First-principles data

| Formula | System | Method | Remark | C_Q(⁷¹Ga) [MHz] |
|---|---|---|---|---|
| reduced-density amorphous InGaZnO4 (ρ = 4.75 g cm⁻³) | Ga atom (bonded to 4 O; 2.93 Å from the defect) at interstitial H (charge -1; as a hydroxyl; nearest metals In at 2.5 Å, Zn at 2.5 Å, In at 2.8 Å, Ga at 2.9 Å and In at 3.0 Å) | HSE06 on r²SCAN geometries | such values missed their lab check; a learned potential made the glass; metals trap two of the electrons, and in HSE06 such forms are almost never as stable as charge +1 | 12.7 |